monoclinic NiTeO<sub>4</sub> (space group P2<sub>1</sub>/c), at 300 K by r²SCAN+U => cutoff frequency for 50% of the phonon heat transport 92 1/cm, cutoff frequency for 90% of the phonon heat transport 200 1/cm
trigonal Ba<sub>3</sub>CdTa<sub>2</sub>O<sub>9</sub> (space group P-3m1) by HSE06 => ε<sub>∞</sub> 4.16, index of refraction 2.04, optical anisotropy Δn 0.021, optical reflectivity at photon energies below E<sub>g</sub> 0.117, α<sub>el</sub> 26.7 Å³ per formula unit
YScO3 (space group Imma) by r2SCAN (remark: has imaginary modes) => softest phonon mode frequency (negative if unstable) -151 1/cm, frequency of the highest phonon mode 725 1/cm, maximum ω<sub>LO</sub>(Γ) 725 1/cm
tetragonal ordered ZnTe<sub>0.5</sub>Se<sub>0.5</sub> (space group P-4m2), at 300 K by r²SCAN+rVV10 => lattice thermal conductivity along the a axis 13 W/m·K, LTC along the b-axis 13 W/m·K, κ<sub>L</sub> along c 12 W/m·K
hexagonal RhB (space group P6<sub>3</sub>/mmc), n-type conduction by HSE06 + SOC => thermoelectric power at 300 K and a carrier density of 1e+18 cm⁻³ 0 uV/K, thermoelectric power at 300 K and a carrier density of 1e+19 cm⁻³ 0 uV/K, thermoelectric power at 300 K and a carrier density of 1e+20 cm⁻³ 0 uV/K, thermoelectric power at 300 K and a carrier density of 1e+21 cm⁻³ 0 uV/K
tetragonal BiCuOSe (space group P4/nmm) by r²SCAN + SOC (remark: The undoped crystal's own electrons and holes change the coefficient by 10 μV/K or more up to 10¹⁸ per cm³ at 300 K, up to 10²⁰ at 600 K and up to 10²⁰ at 900 K, and the second set's often at heavier doping and lower temperature too. Those values, of which some even have their sign reversed, hang on the gap, and on giving electrons and holes the same relaxation time. r2SCAN usually makes a gap too narrow. HSE06 gives these bands a gap of 0.72 eV) => thermopower of the undoped material at 300 K assuming DOS-proportional scattering -317 uV/K, thermopower of the undoped material at 600 K assuming DOS-proportional scattering -144 uV/K, thermopower of the undoped material at 900 K assuming DOS-proportional scattering -109 uV/K
rhombohedral SiO<sub>2</sub> (space group R-3), n-type conduction by HSE06 + SOC => thermoelectric power at 900 K and a carrier density of 1e+18 cm⁻³ -573 uV/K, thermoelectric power at 900 K and a carrier density of 1e+19 cm⁻³ -376 uV/K, thermoelectric power at 900 K and a carrier density of 1e+20 cm⁻³ -187 uV/K
La2InSbO7 (space group Imma) by r2SCAN => frequency of the highest phonon mode 729 1/cm, phonon band center 321 1/cm, θ<sub>D</sub> (from mean phonon frequency) 615 K, widest gap in the phonon density of states 31 1/cm, ZPVE 59.7 meV/atom, c<sub>v</sub> at 298 K 0.350 J/g·K
β-Rb<sub>2</sub>CO<sub>3</sub> by r2SCAN => highest polar longitudinal optical phonon frequency 1498 1/cm
baddeleyite-type TiO<sub>2</sub> by r2SCAN => square root of the per-axis mean-square displacement (MSD) of Ti at 298 K 0.058 angstrom, square root of the per-axis mean-square displacement (MSD) of O at 298 K 0.070 angstrom
GaMoO3 (space group C2/c) by r²SCAN+U => square root of the per-axis mean-square displacement (MSD) of Ga at 298 K 0.073 angstrom, square root of the per-axis mean-square displacement (MSD) of Mo at 298 K 0.067 angstrom, square root of the per-axis mean-square displacement (MSD) of O at 298 K 0.088 angstrom
trigonal LaAgZnAs<sub>2</sub> (space group P3m1), n-type conduction by HSE06 + SOC => thermoelectric power at 300 K and a carrier density of 1e+18 cm⁻³ -504 uV/K, thermoelectric power at 300 K and a carrier density of 1e+19 cm⁻³ -308 uV/K, thermoelectric power at 300 K and a carrier density of 1e+20 cm⁻³ -135 uV/K, thermoelectric power at 300 K and a carrier density of 1e+21 cm⁻³ -61 uV/K
trigonal Pb<sub>2</sub>CdI<sub>6</sub> (space group P-31m), at 300 K by r²SCAN+rVV10 => median group speed of heat-carrying modes in the direction of poorest heat conduction 0.78 km/s, median relaxation time τ of the heat carriers in the most thermally resistive direction 22 ps
tetragonal AgBi<sub>2</sub>CuO<sub>2</sub>Se<sub>2</sub> (space group P-4m2), n-type conduction by HSE06 + SOC => thermoelectric power at 300 K and a carrier density of 1e+18 cm⁻³ -312 uV/K, thermoelectric power at 300 K and a carrier density of 1e+19 cm⁻³ -142 uV/K, thermoelectric power at 300 K and a carrier density of 1e+20 cm⁻³ -62 uV/K
monoclinic PbTaF<sub>7</sub> (space group P2<sub>1</sub>/m) by r2SCAN => calculated minimum direct band gap 5.82 eV, bandgap calculated with spin–orbit coupling (SOC) 5.27 eV
tetragonal ZnGaAlTe<sub>4</sub> (space group I-4), at 600 K by r²SCAN+rVV10 => lattice component of thermal conductivity (κ<sub>l</sub>) 2.6 W/m·K, lattice thermal conductivity κ<sub>l</sub> in the absence of isotopic disorder 2.7 W/m·K, lattice thermal conductivity at a crystallite size of 100 nm 1.7 W/m·K, phononic thermal diffusivity 1.9 mm²/s, C<sub>V</sub> per unit volume 1.35 MJ/(m³ K), heat-capacity-weighted mean anharmonic linewidth relative to frequency (%) 2.3